Simulation summary

Q: What does r2SCAN with HSE06 band edges + a hydrogenic model with r2SCAN's band mass give for the Si_Zn defect in ZnInGaO4 (IGZO) [R3m, no. 160] (remark: the host's gap may be too narrow)?
A: The transition level above valence band (+2/+1) is 2.92 eV, the transition level below conduction band (+2/+1) is 0.11 eV, the transition level above valence band (+1/0) is 3.00 eV and the transition level below conduction band (+1/0) is 0.03 eV.

Task: estimate the DD-RSH-CAM result for the W_i defect in CaF2 (calcium difluoride) [Fm-3m, no. 225] (remark: a lower state may be missing; the guest may have taken a host atom's site; spin-orbit coupling matters here, and is left out; less sure for a partly filled d or f shell; the carriers may be the host's own; a charge may not be stable; the host's gap may be too wide; this method missed its lab check).
Answer: transition level above valence band (+5/+4) 4.00 eV and transition level below conduction band (+5/+4) 9.34 eV

Task: estimate the G₀W₀@r2SCAN + r2SCAN relaxation energies result for the N_i defect in CuAu-I GaAlAs2 (chemically ordered alloy) (remark: a lower state may be missing; not converged with the cell's size; not checked against measurements).
Answer: transition level above valence band (+1/0) 0.26 eV and transition level above valence band (0/-1) 1.03 eV

Q: What does DD-r2SCAN give for the V_Ga–O_As center in GaAs (gallium monoarsenide) (energetically preferred configuration in each charge state)?
A: The transition level above valence band (-1/-2) is 0.50 eV, the pressure coefficient of the transition level's height above the valence band (-1/-2) is -8 meV/GPa and the pressure coefficient of the transition level's depth below the conduction band (-1/-2) is 121 meV/GPa.

Q: What does dielectric-dependent range-separated hybrid r2SCAN give for iron substituting for tungsten next to one hydrogen adatom in free-standing monolayer 2H-WSe2 (remark: the same atoms are lower as another defect; a charge is only barely stable; such values missed their lab check)?
A: The transition level above valence band (-1/-2) is 2.50 eV, the transition level below conduction band (-1/-2) is 0.08 eV and the transition level relative to the vacuum level (-1/-2) is -3.27 eV.

Task: estimate the HSE06 result for the Pt_Si defect in 4H-carborundum (energetically preferred configuration in each charge state) (remark: the spin is unsure; not checked against measurements).
Answer: transition level above valence band (0/-1) 1.75 eV, pressure coefficient of the transition level's height above the valence band (0/-1) 6 meV/GPa and pressure coefficient of the transition level's depth below the conduction band (0/-1) -4 meV/GPa

Task: estimate the r2SCAN+rVV10 result for an adatom of Pt on free-standing monolayer 1T-PtSe2 (remark: such values missed their lab check).
Answer: transition level above valence band (+1/0) 0.25 eV, transition level below conduction band (+1/0) 1.32 eV, transition level relative to the vacuum level (+1/0) -5.70 eV, transition level above valence band (0/-1) 1.51 eV, transition level below conduction band (0/-1) 0.06 eV and transition level relative to the vacuum level (0/-1) -4.44 eV

Q: What does r2SCAN+rVV10 with spin–orbit coupling give for S_i within the layer of freestanding monolayer WS2 (2H phase) under a biaxial tensile strain of 4% (remark: the same atoms are lower as another defect; an unsure charge correction; such values missed their lab check)?
A: The transition level above valence band (0/-2) is 1.58 eV, the transition level below conduction band (0/-2) is -0.59 eV and the transition level relative to the vacuum level (0/-2) is -4.10 eV.

Q: What does r2SCAN with HSE06 band edges give for the Be_Hf defect in polar orthorhombic hafnium(IV) oxide [Pca2_1, no. 29] (remark: the host's gap may be too narrow; the carriers probably lie mostly on the host's atoms)?
A: The transition level above valence band (0/-2) is 1.42 eV and the transition level below conduction band (0/-2) is 4.66 eV.

Q: What does HSE06 give for the V_Hf defect in zircon-type hafnium(IV) silicate (spin state with total moment 1 μB for defect charge -3 and 0 μB for defect charge -4) (remark: one charge is never the lowest (negative U))?
A: The transition level above valence band (-3/-4) is 1.96 eV and the transition level below conduction band (-3/-4) is 5.28 eV.

Task: estimate the HSE06 result for In on Zr's site in HfZrO4 [Cmmm] (remark: a lower state may be missing; a charge may not be stable; the host's gap may be too narrow; not checked against measurements).
Answer: transition level above valence band (0/-1) 0.39 eV and transition level below conduction band (0/-1) 4.93 eV

Q: What does G₀W₀@r2SCAN + r2SCAN relaxation energies give for interstitial Ru in YAG (Y3Al5O12) [Ia-3d] (remark: a lower state may be missing; less sure for a partly filled d or f shell; an unsure finite-size correction; the host's gap may be too narrow; not converged with the cell's size; not checked against measurements)?
A: The transition level above valence band (+3/+2) is 3.04 eV.